Computed values

Task: estimate the DFT-r2SCAN result for tetragonal Ni₁₂Zn₃Al (P4/mmm).
Answer: elastic constant C11 252 GPa, elastic constant C12 167 GPa, elastic constant C13 167 GPa, elastic constant C33 253 GPa, elastic constant C44 130 GPa and elastic constant C66 130 GPa

Q: What does r2SCAN+U give for orthorhombic NiCr₂O₄ (Ima2)?
A: The E above hull is 22 meV/atom and the ρ is 5.21 g/cm³.
Experiment gives NiCr2O4 (spinel, Fd-3m) a density of 5.27 g/cm³.